Computed values

[DFT-HSE06] Hf2 Mg1 N1 (space group #12): near-Fermi-level density of states (DOS, window half-width ≈ 0.2 eV) = 0.384 states/eV per atom, Fermi velocity averaged over the Fermi surface = 5.259 10⁵ m/s
[DFT-r2SCAN] Cr5 Ga2 Ti1 (space group #115), -1.5% uniaxial strain along [100]: D_calc = 7.530 g/cm³, largest Ti–ligand distance in the first coordination shell = 2.334 angstrom, average lateral strain = 0.522 %
[DFT-r2SCAN] NaAc2FeSe6 (space group Fm-3m): D_calc = 6.654 g/cm³, mean distance to the closest neighbouring atom = 2.645 angstrom, cell length a = 10.02 angstrom, mean radius of the first coordination shell around the selenium site = 2.393 angstrom
[MACE-MPA-0 (machine-learned potential)] AgNiI4 (space group C2): V/N = 40.1 Å^3/atom
[r2SCAN+rVV10] Cl2 O2 Pb2 Zn1 (space group #12), +3% biaxial strain in the (001) plane, other dimensions held: total energy per atom referenced to zero strain = 13.79 meV atom⁻¹, avg. in-plane stress (+ = tension) = 3.679 GPa
[PET-OMat-S (machine-learned potential)] Co2AuSn (space group P4/mmm), +2% biaxial strain in the (100) plane, other dimensions held: frequency of the lowest Γ-point optical mode (negative values denote imaginary frequencies) = 70.33 cm⁻¹
[DFT-r2SCAN] Ba1 Bi4 Br2 O6 (space group #139): near-Fermi-level density of states (DOS, window half-width ≈ 0.4 eV) = 0.155 states/eV per atom
[MS-B86bl] Cd1 S3 Zn2 (space group #36) (remark: doubtful: it includes the strain energy of another functional's geometry): formation energy from the elements = -0.66 eV/atom